Calculated properties

Sc2Ni2N3Cl3 (P-6m2) was studied in HSEsol, where its magnetic moment equals 0.4 μB per atom. Ba2TiRuO6 (Fm-3m) (+1.5% shear strain between [110] and [001]) was studied in MACE-MPA-0 (machine-learned potential), where its energy relative to the unstrained cell equals 0.855 meV/atom and its shear stress equals 1.381 GPa.